Computed values

Calculations on LaPdPb [P-62m, #189] (DFT-r2SCAN optimised crystal structure) with LAK + Boltzmann transport with a constant mean free path (remark: the same calculation in r2SCAN missed its lab check; so anisotropic that a polycrystal's value can lie far from the mean) yield an apparent charge-carrier density from the modulus of the mean Hall constant at 295 K of 1.44 ×10²² cm⁻³ and a μH/λ at 295 K (mean free path λ in nm) of 1.05 cm2/V·s.
With HSE06 + Boltzmann transport with a constant mean free path, we obtain for BaPd2Sb2 [I4/mmm, #139] (DFT-r2SCAN optimised crystal structure) (remark: the same calculation in r2SCAN missed its lab check; without dispersion, so weakly bound layers or chains may lie too far apart) an apparent charge-carrier density from the modulus of the mean Hall constant at 295 K of 14.7 ×10²² cm⁻³ and a μH/λ at 295 K (mean free path λ in nm) of 0.268 cm2/V·s.
With HSE06 + Boltzmann transport with a constant mean free path, we obtain for CaAuIn [Pnma, #62] (DFT-r2SCAN optimised structure, b0 < a0 < c0) (remark: the same calculation in r2SCAN missed its lab check) an apparent charge-carrier density from the modulus of the mean Hall constant at 295 K of 2.32 ×10²² cm⁻³ and a μH/λ at 295 K (mean free path λ in nm) of 1.25 cm2/V·s.
Calculations on AuCu3-type LaPd3 (DFT-r2SCAN optimised crystal structure) with r2SCAN + Boltzmann transport with a constant mean free path (remark: this method missed its lab check) yield an apparent charge-carrier density from the modulus of the mean Hall constant at 295 K of 5.25 ×10²² cm⁻³ and a μH/λ at 295 K (mean free path λ in nm) of 0.628 cm2/V·s.
With r2SCAN + Boltzmann transport with a constant mean free path, we obtain for La3Sn5 [Cmcm, #63] (DFT-r2SCAN optimised structure, b0 < a0 < c0) (remark: this method missed its lab check) an apparent charge-carrier density from the modulus of the mean Hall constant at 295 K of 1.10 ×10²² cm⁻³ and a μH/λ at 295 K (mean free path λ in nm) of 2.09 cm2/V·s.
Calculations on NiBi3 [Pnma, #62] (DFT-r2SCAN optimised structure, b0 < a0 < c0) with PBEsol + Boltzmann transport with a constant mean free path (remark: the same calculation in r2SCAN missed its lab check; without dispersion, so weakly bound layers or chains may lie too far apart; so anisotropic that a polycrystal's value can lie far from the mean) yield an apparent charge-carrier density from the modulus of the mean Hall constant at 295 K of 1.76 ×10²² cm⁻³ and a μH/λ at 295 K (mean free path λ in nm) of 1.58 cm2/V·s.
With PBEsol + Boltzmann transport with a constant mean free path, we obtain for rock-salt LuTe [Fm-3m, #225] (DFT-r2SCAN optimised crystal structure) (remark: the same calculation in r2SCAN missed its lab check; without dispersion, so weakly bound layers or chains may lie too far apart; the lattice has imaginary phonons at 295 K in one or more functionals) an apparent charge-carrier density from the modulus of the mean Hall constant at 295 K of 2.42 ×10²² cm⁻³ and a μH/λ at 295 K (mean free path λ in nm) of 2.25 cm2/V·s.
With r2SCAN + SOC + Boltzmann transport with a constant mean free path, we obtain for ZrNi2Al5 [I4/mmm, #139] (DFT-r2SCAN optimised crystal structure) (remark: the same calculation in r2SCAN missed its lab check; so anisotropic that a polycrystal's value can lie far from the mean) an apparent charge-carrier density from the modulus of the mean Hall constant at 295 K of 2.48 ×10²² cm⁻³ and a μH/λ at 295 K (mean free path λ in nm) of 1.50 cm2/V·s.
Calculations on NbNiB2 [Pnma] (r2SCAN structure, axes b < a < c) with PBEsol + Boltzmann transport with a constant mean free path (remark: the same calculation in r2SCAN missed its lab check; so anisotropic that a polycrystal's value can lie far from the mean) yield an apparent charge-carrier density from the modulus of the mean Hall constant at 295 K of 2.62 ×10²² cm⁻³ and a μH/λ at 295 K (mean free path λ in nm) of 1.09 cm2/V·s.
With r2SCAN + Boltzmann transport with a constant mean free path, we obtain for TaV2 Laves phase [Fd-3m, #227] (DFT-r2SCAN optimised crystal structure) (remark: this method missed its lab check) an apparent charge-carrier density from the modulus of the mean Hall constant at 295 K of 2.22 ×10²² cm⁻³ and a μH/λ at 295 K (mean free path λ in nm) of 2.97 cm2/V·s.
Calculations on Ni8Bi8SI [P4, #75] (DFT-r2SCAN optimised crystal structure) with HSE06 + Boltzmann transport with a constant mean free path (remark: the same calculation in r2SCAN missed its lab check; so anisotropic that a polycrystal's value can lie far from the mean) yield an apparent charge-carrier density from the modulus of the mean Hall constant at 295 K of 2.29 ×10²² cm⁻³ and a μH/λ at 295 K (mean free path λ in nm) of 0.952 cm2/V·s.
Calculations on MgAl2 [I41/amd, #141] (DFT-r2SCAN optimised crystal structure) with HSE06 + Boltzmann transport with a constant mean free path (remark: the same calculation in r2SCAN missed its lab check) yield an apparent charge-carrier density from the modulus of the mean Hall constant at 295 K of 37.3 ×10²² cm⁻³ and a μH/λ at 295 K (mean free path λ in nm) of 0.221 cm2/V·s.
Calculations on V3CP [Cmcm] (r2SCAN structure, axes a < c < b) with r2SCAN + Boltzmann transport with a constant mean free path (remark: this method missed its lab check; so anisotropic that a polycrystal's value can lie far from the mean) yield an apparent charge-carrier density from the modulus of the mean Hall constant at 295 K of 3.06 ×10²² cm⁻³ and a μH/λ at 295 K (mean free path λ in nm) of 1.78 cm2/V·s.
With HSE06 + Boltzmann transport with a constant mean free path, we obtain for RuSn2 [I4/mcm, #140] (DFT-r2SCAN optimised crystal structure) (remark: the same calculation in r2SCAN missed its lab check) an apparent charge-carrier density from the modulus of the mean Hall constant at 295 K of 3.94 ×10²² cm⁻³ and a μH/λ at 295 K (mean free path λ in nm) of 1.43 cm2/V·s.
Calculations on Ni2AuSn4 [R-3m] (r2SCAN structure) with LAK + Boltzmann transport with a constant mean free path (remark: the same calculation in r2SCAN missed its lab check; the mean Hall coefficient's sign depends on the scattering that is assumed; so anisotropic that a polycrystal's value can lie far from the mean) yield an apparent charge-carrier density from the modulus of the mean Hall constant at 295 K of 22.5 ×10²² cm⁻³ and a μH/λ at 295 K (mean free path λ in nm) of 0.196 cm2/V·s.
With r2SCAN + SOC + Boltzmann transport with a constant mean free path, we obtain for rock-salt SnAs [Fm-3m, #225] (DFT-r2SCAN optimised crystal structure) (remark: the same calculation in r2SCAN missed its lab check) an apparent charge-carrier density from the modulus of the mean Hall constant at 295 K of 2.42 ×10²² cm⁻³ and a μH/λ at 295 K (mean free path λ in nm) of 2.68 cm2/V·s.
Calculations on Pt2Si3 [P63/mmc] (r2SCAN structure) with LAK + Boltzmann transport with a constant mean free path (remark: the same calculation in r2SCAN missed its lab check) yield an apparent charge-carrier density from the modulus of the mean Hall constant at 295 K of 3.64 ×10²² cm⁻³ and a μH/λ at 295 K (mean free path λ in nm) of 1.28 cm2/V·s.
With HSE06 + Boltzmann transport with a constant mean free path, we obtain for LaAl4 [I4/mmm, #139] (DFT-r2SCAN optimised crystal structure) (remark: the same calculation in r2SCAN missed its lab check) an apparent charge-carrier density from the modulus of the mean Hall constant at 295 K of 2.21 ×10²² cm⁻³ and a μH/λ at 295 K (mean free path λ in nm) of 2.12 cm2/V·s.
Calculations on CaCu4Al8 [I4/mmm, #139] (DFT-r2SCAN optimised crystal structure) with HSE06 + Boltzmann transport with a constant mean free path (remark: the same calculation in r2SCAN missed its lab check) yield an apparent charge-carrier density from the modulus of the mean Hall constant at 295 K of 1.97 ×10²² cm⁻³ and a μH/λ at 295 K (mean free path λ in nm) of 1.71 cm2/V·s.
Calculations on CaCdPb [P-62m, #189] (DFT-r2SCAN optimised crystal structure) with LAK + Boltzmann transport with a constant mean free path (remark: the same calculation in r2SCAN missed its lab check) yield an apparent charge-carrier density from the modulus of the mean Hall constant at 295 K of 0.243 ×10²² cm⁻³ and a μH/λ at 295 K (mean free path λ in nm) of 3.49 cm2/V·s.
With PBEsol + Boltzmann transport with a constant mean free path, we obtain for Y2B3C2 [Cmmm, #65] (r2SCAN-optimized geometry with lattice parameters a < c < b) (remark: the same calculation in r2SCAN missed its lab check) an apparent charge-carrier density from the modulus of the mean Hall constant at 295 K of 10.4 ×10²² cm⁻³ and a μH/λ at 295 K (mean free path λ in nm) of 0.457 cm2/V·s.
Calculations on TaNi2TeSe [Pnma] (r2SCAN structure, axes b < a < c) with r2SCAN + Boltzmann transport with a constant mean free path (remark: this method missed its lab check; without dispersion, so weakly bound layers or chains may lie too far apart; so anisotropic that a polycrystal's value can lie far from the mean; numerically unsure, as it hardly conducts in one direction) yield an apparent charge-carrier density from the modulus of the mean Hall constant at 295 K of 1.72 ×10²² cm⁻³.
Calculations on La2MgCu2 [P4/mbm] (r2SCAN structure) with r2SCAN + SOC + Boltzmann transport with a constant mean free path (remark: the same calculation in r2SCAN missed its lab check) yield an apparent charge-carrier density from the modulus of the mean Hall constant at 295 K of 3.82 ×10²² cm⁻³ and a μH/λ at 295 K (mean free path λ in nm) of 0.978 cm2/V·s.
With r2SCAN + Boltzmann transport with a constant mean free path, we obtain for B1 NbC (DFT-r2SCAN optimised crystal structure) (remark: this method missed its lab check) an apparent charge-carrier density from the modulus of the mean Hall constant at 295 K of 6.86 ×10²² cm⁻³ and a μH/λ at 295 K (mean free path λ in nm) of 1.27 cm2/V·s.
With PBEsol + Boltzmann transport with a constant mean free path, we obtain for L12 ZrIr3 (DFT-r2SCAN optimised crystal structure) (remark: the same calculation in r2SCAN missed its lab check) an apparent charge-carrier density from the modulus of the mean Hall constant at 295 K of 3.79 ×10²² cm⁻³ and a μH/λ at 295 K (mean free path λ in nm) of 2.07 cm2/V·s.
Calculations on LaOsSi3 [I4mm, #107] (DFT-r2SCAN optimised crystal structure) with HSE06 + Boltzmann transport with a constant mean free path (remark: the same calculation in r2SCAN missed its lab check) yield an apparent charge-carrier density from the modulus of the mean Hall constant at 295 K of 4.69 ×10²² cm⁻³ and a μH/λ at 295 K (mean free path λ in nm) of 0.738 cm2/V·s.
With r2SCAN + Boltzmann transport with a constant mean free path, we obtain for YMgZn [P-62m, #189] (DFT-r2SCAN optimised crystal structure) (remark: this method missed its lab check; so anisotropic that a polycrystal's value can lie far from the mean) an apparent charge-carrier density from the modulus of the mean Hall constant at 295 K of 1.46 ×10²² cm⁻³ and a μH/λ at 295 K (mean free path λ in nm) of 2.59 cm2/V·s.
With LAK + Boltzmann transport with a constant mean free path, we obtain for YPb3 [Pm-3m, #221] (DFT-r2SCAN optimised crystal structure) (remark: the same calculation in r2SCAN missed its lab check) an apparent charge-carrier density from the modulus of the mean Hall constant at 295 K of 3.83 ×10²² cm⁻³ and a μH/λ at 295 K (mean free path λ in nm) of 1.62 cm2/V·s.
With r2SCAN + SOC + Boltzmann transport with a constant mean free path, we obtain for La2Rh3Si5 [Ibam, #72] (at the r2SCAN equilibrium geometry, lattice constants ordered c < a < b) (remark: the same calculation in r2SCAN missed its lab check) an apparent charge-carrier density from the modulus of the mean Hall constant at 295 K of 1.51 ×10²² cm⁻³ and a μH/λ at 295 K (mean free path λ in nm) of 1.59 cm2/V·s.
Calculations on tetragonal TaNi3 (DFT-r2SCAN optimised crystal structure) with PBEsol + Boltzmann transport with a constant mean free path (remark: the same calculation in r2SCAN missed its lab check) yield an apparent charge-carrier density from the modulus of the mean Hall constant at 295 K of 6.56 ×10²² cm⁻³ and a μH/λ at 295 K (mean free path λ in nm) of 0.713 cm2/V·s.
Calculations on Sc4Rh7Ge6 [Im-3m] (r2SCAN structure) with LAK + Boltzmann transport with a constant mean free path (remark: the same calculation in r2SCAN missed its lab check) yield an apparent charge-carrier density from the modulus of the mean Hall constant at 295 K of 1.28 ×10²² cm⁻³ and a μH/λ at 295 K (mean free path λ in nm) of 2.32 cm2/V·s.
Calculations on LuNi [Pnma] (r2SCAN structure, axes b < c < a) with HSE06 + Boltzmann transport with a constant mean free path (remark: the same calculation in r2SCAN missed its lab check; so anisotropic that a polycrystal's value can lie far from the mean) yield an apparent charge-carrier density from the modulus of the mean Hall constant at 295 K of 12.0 ×10²² cm⁻³ and a μH/λ at 295 K (mean free path λ in nm) of 0.384 cm2/V·s.